Simulation summary

uranium dodecaboride(001) (Fm-3m), 7.4 Å film | MS-PBEl | work function 5.10 eV; vs lab value: UB12 (Fm-3m): work function 2.96 eV (298 K)
Y3Ni2Si2 (Immm), (100) surface, 6.0 Å film | DFT-r2SCAN | work function 3.47 eV
SnNiMn(110) (F-43m), 4.1 Å film | DFT-PBEsol | work function 4.44 eV
Zr2MgN(11-20) (R3m), 8.2 Å film | DFT-PBEsol | work function 3.20 eV
CaZn3Ga (I4mm), (100) surface, 4.2 Å film | DFT-HSE06 | work function 3.44 eV
Ni3Pt3Co, (010)-oriented film, about 7 Å thick (on the ordered crystal's own axes), with Pd for the outermost Pt | DFT-HSE06 | work function 4.76 eV
Al3Cu4W, (110)-oriented film, about 8 Å thick, with Pt for the outermost Al | r2SCAN-L | work function 4.71 eV
In2ScSe4 (R-3m), free-standing 2D crystal, 2 layers | rev-vdW-DF2 | work function 4.28 eV
AgSr8(101) (I4/mmm), 8.4 Å film | DFT-r2SCAN | work function 2.50 eV
Ti2HfSe6 (P-31m), free-standing 2D crystal, 2 layers | DFT (LDA) (remark: doubtful) | work function 5.58 eV
Al4Ru5Nb(110) (P4/mmm), 8.6 Å film | r2SCAN+SOC | work function 4.69 eV
NiHfSi3(010) (Cmmm), 10.1 Å film | DFT-r2SCAN | work function 5.45 eV